Calculated properties

| Crystal | System | Functional | Remark | Result |
|---|---|---|---|---|
| regular near-interface Si-Si bond in SiO₂/Si(001) after Cl addition (model 2) | 1.9 Å deep in Si, measured from interface 1 | HSE06 | one site in one model; the passivant doesn't stay bonded at the defect | net spin moment (charge state -1) 0.00 μB; intrinsic atomic orbital (IAO) charge of the Cl atom (charge state -1) -0.54 e |
| V_O near the a-ZrO₂/a-SiO₂ interface | z = 2.7 Å into a-ZrO₂ (z = 0 at interface 1), bonding neighbors: 3 Zr | HSE06 | one site in one model | net spin moment (charge state +2) 0.00 μB; shortest distance across the vacancy, Zr-Zr (charge state +2) 3.49 Å |
| interstitial H near the interface of amorphous SiO₂ on amorphous InGaZnO₄ (model 2) | distance to interface 2 = 3.5 Å, in a-InGaZnO₄, CN(O) = 1 at q = +1, CN(Ga) = 1 and CN(In) = 1 at q = -1 | HSE06 | one site in one model | net spin moment (charge state -1) 0.00 μB; length of the H atom's shortest bond, to Ga (charge state -1) 1.75 Å; intrinsic atomic orbital (IAO) charge of the H atom (charge state -1) -0.22 e |
| C on Si's site near the interface of nitrided SiO2 on 4H-SiC(11-20) | 0.9 Å into the 4H-SiC from interface 2, at a site bonded to 1 C + 2 N + 1 O | HSE06 | one site in one model | net spin moment (charge state 0) 0.00 μB; length of the C atom's shortest bond, to O (charge state 0) 1.412 Å; intrinsic atomic orbital (IAO) charge of the C atom (charge state 0) 0.46 e |
| O interstitial near the amorphous Al₂O₃/amorphous InGa₃Zn₂O₈ interface | 6.4 Å into the amorphous InGa3Zn2O8 from interface 2, bonded to 1 O at charge +2, bonded to 1 Ga + 2 In + 1 Zn at charge -2 | HSE06 | one site in one model; the defect moves or rebonds away from this site | net spin moment (charge state -2) 0.00 μB; length of the O atom's shortest bond, to Ga (charge state -2) 1.899 Å; intrinsic atomic orbital (IAO) charge of the O atom (charge state -2) -0.91 e |
| Pb-for-In substitution in a freestanding monolayer of InSe | - | HSE06 | such sites, shapes and spins missed their lab check | net spin moment (charge +1) 0.0 μB; distance from the Pb atom to its nearest neighbour, Se (charge +1) 2.72 Å; Bader charge of the Pb atom (charge +1) 0.67 e; net spin moment (charge 0) 1 μB; distance from the Pb atom to its nearest neighbour, Se (charge 0) 2.81 Å; Bader charge of the Pb atom (charge 0) 0.69 e |
| free-standing monolayer 2H-WSe₂ with N replacing Se next to a vacancy of Se in the opposite Se plane | - | HSE06 | such sites, shapes and spins missed their lab check | net spin moment (charge +1) 0.0 μB; distance from the N atom to its nearest neighbour, W (charge +1) 1.94 Å; Bader charge of the N atom (charge +1) -1.48 e; net spin moment (charge 0) 1 μB; distance from the N atom to its nearest neighbour, W (charge 0) 1.94 Å; Bader charge of the N atom (charge 0) -1.46 e |
| Co_Mo–V_S complex in free-standing monolayer 2H-MoS₂ | - | HSE06 | may be a broken-symmetry spin state; such sites, shapes and spins missed their lab check | net spin moment (charge +1) 0.0 μB |
| interstitial vanadium inside the layer in free-standing monolayer 2H-WS2 | - | HSE06 | the same atoms are lower as another defect; such sites, shapes and spins missed their lab check | net spin moment (charge +1) 2 μB; distance from the V atom to its nearest neighbour, S (charge +1) 2.20 Å; Bader charge of the V atom (charge +1) 1.26 e; net spin moment (charge 0) 1 μB; distance from the V atom to its nearest neighbour, W (charge 0) 2.18 Å; Bader charge of the V atom (charge 0) 1.21 e |
| an O vacancy with added F near the interface of amorphous Al2O3 on amorphous InGaZn4O7 | 0.4 Å into the amorphous Al2O3 from interface 2 | HSE06 | one site in one model | net spin moment (charge state +1) 0.00 μB; length of the F atom's shortest bond, to Al (charge state +1) 1.743 Å; intrinsic atomic orbital (IAO) charge of the F atom (charge state +1) -0.53 e |
| an O vacancy with 2 La in place of 2 Hf beside it near the interface of amorphous HfO2 on amorphous In2O3 | 0.0 Å into the amorphous HfO2 from interface 1 | HSE06 | one site in one model; the defect moves or rebonds away from this site | net spin moment (charge state 0) 0.00 μB |
| O vacancy near the interface of a HfO₂ and SiO₂ bilayer on Si(001), HfO₂ outermost | 2.1 Å into the amorphous SiO2 from interface 2, the first interface of SiO2 with HfO2, at a site bonded to 2 Si | HSE06 | one site in one model | net spin moment (charge state 0) 0.00 μB; shortest distance across the vacancy, Si-Si (charge state 0) 2.38 Å |